First-principles data

WSnS3Se in P3m1, no. 156
functional: LAK
remark: doubtful: it includes the strain energy of another functional's geometry
enthalpy of formation: -0.3 eV per atom

GeO2 in I-4, no. 82
functional: MACE-MPA-0 (machine-learned potential)
enthalpy of formation: -1.8 eV per atom
experiment: GeO2 (phase not stated): formation enthalpy -131.7 kcal/mol (298 K)

YLaKRbO4 in P2/m, no. 10
functional: SevenNet-0 (machine-learned potential)
enthalpy of formation: -2.7 eV per atom

InFrO2 in I-42d, no. 122
functional: HSE06 hybrid DFT
enthalpy of formation: -1.4 eV per atom

SnMgBr6 in R-3, no. 148
functional: r2SCAN meta-GGA
enthalpy of formation: -1.2 eV per atom

GaSc3 in I4/mmm, no. 139
functional: OFR2
enthalpy of formation: -0.3 eV per atom

BaS3 in Cmcm, no. 63
functional: DFT (PBEsol)
enthalpy of formation: -1.1 eV per atom

ZnIn2SiN4 in Pm, no. 6
functional: DFT (PBEsol)
enthalpy of formation: -0.3 eV per atom

SnHfSi2O8 in I-4m2, no. 119
functional: DFT (PBEsol)
enthalpy of formation: -2.7 eV per atom

InIrFeHf in F-43m, no. 216
functional: RPA@r2SCAN
enthalpy of formation: -0.5 eV per atom

Ga2CuAgS2Te2 in C2, no. 5
functional: SevenNet-l3i5 (machine-learned potential)
enthalpy of formation: -0.4 eV per atom

CaLu2O4 in Fd-3m
functional: r2SCAN meta-GGA
enthalpy of formation: -3.6 eV per atom

In2TaNbO8 in P2
functional: DFT-LDA
enthalpy of formation: -2.7 eV per atom

ordered In0.5Al0.5As0.75P0.25 in Pmm2, no. 25
functional: PET-OMat-S (machine-learned potential)
enthalpy of formation: -0.4 eV per atom

Cu3Pd2Hg in P-3m1, no. 164
functional: HSE06 hybrid DFT
enthalpy of formation: -0.2 eV per atom

Sr2BeAs2 in Cmc21
functional: PET-MAD-S 1.6 (machine-learned potential)
enthalpy of formation: -1.1 eV per atom

WTiGeSi3 in P4mm, no. 99
functional: r2SCAN+SOC
enthalpy of formation: -0.2 eV per atom

ScCaGe2 in Amm2, no. 38
functional: DFT (PBEsol)
enthalpy of formation: -0.7 eV per atom

NiSnO3 in R3c
functional: HSE06 hybrid DFT
remark: not the ground state
enthalpy of formation: -1.6 eV per atom

Co4AuSc in F-43m, no. 216
functional: DFT (PBEsol)
enthalpy of formation: -0.2 eV per atom

Ba3CaIr2Ag2N2 in Fmmm
functional: DFT (PBEsol)
enthalpy of formation: -0.5 eV per atom

LuCuAl in P63/mmc
functional: r2SCAN+SOC
enthalpy of formation: -0.4 eV per atom

CsTl2I3 in P-3m1
functional: rSCAN
enthalpy of formation: -1.2 eV per atom

SnAuCu in I4mm, no. 107
functional: optB88-vdW
enthalpy of formation: 0.1 eV per atom

In3Sc6CdMg2 in C2/m, no. 12
functional: PET-OMat-S (machine-learned potential)
enthalpy of formation: -0.3 eV per atom

GaCuNiRh in F-43m, no. 216
functional: r2SCAN meta-GGA
enthalpy of formation: -0.3 eV per atom

InSbS3 in Pmn21, no. 31
functional: r2SCAN+D3(BJ)
enthalpy of formation: -0.5 eV per atom

TlSiTe3 in P-31m
functional: vdW-DF-cx
enthalpy of formation: -0.1 eV per atom

Ni4ZrTi2Sb4 in I-42m, no. 121
functional: HSE06 hybrid DFT
enthalpy of formation: -0.7 eV per atom

SnNbS2Se2 in P-3m1, no. 164
functional: vdW-DF3-opt1
enthalpy of formation: -0.7 eV per atom

ordered Sn0.5Ge0.2Si0.3 in Imm2, no. 44
functional: DFT (PBEsol)
enthalpy of formation: 0.1 eV per atom

MgCo2P2 in I4/mmm
functional: HSE06 hybrid DFT
enthalpy of formation: -0.4 eV per atom